Simulation summary

Task: estimate the vdW-DF-cx result for Tl<sub>3</sub>(BH<sub>4</sub>)Cl<sub>2</sub> [P3m1].
Answer: theoretical bandgap 2.8 eV

Q: What does HSE06+D3 give for lutetium bromide (LuBr<sub>3</sub>) [R-3]?
A: The total magnetic moment per atom is 0.0 μB per atom.

Task: estimate the r²SCAN+rVV10 result for stibiocolumbite (NbSbO<sub>4</sub>).
Answer: formation energy per atom -2.4 eV atom⁻¹

Task: estimate the r²SCAN+rVV10 result for shandite-type Pd<sub>3</sub>Pb<sub>2</sub>Se<sub>2</sub>.
Answer: formation energy per atom -0.5 eV atom⁻¹